Calculated properties

r²SCAN predicts that GaNiPdBa (space group R3m, #160) has a lattice constant a of 4.315 Å, a length of lattice vector c of 16.64 Å, a D<sub>calc</sub> of 6.909 g cm⁻³, an average nearest-neighbor distance ⟨d<sub>NN</sub>⟩ of 2.664 Å and a shortest interatomic contact of 2.505 Å. v2-sregTM gives the (010) surface of HfZr3Nb (space group P-1) (21.0 Å film) a workfunction of 3.85 eV. vdW-DF2 gives a neutral vanadium monovacancy (v<sub>V</sub>) in PdVS<sub>2</sub> (space group P-6m2, #187) (36-atom supercell, referenced to the pure elements) (remark: doubtful: it includes the strain energy of another functional's geometry) an energy of formation of 3.31 eV. r²SCAN gives Sn<sub>3</sub>Ca<sub>4</sub>GeN<sub>8</sub> (space group R-3m, #166) a lattice constant a of 6.528 Å and a length of lattice vector c of 16.43 Å.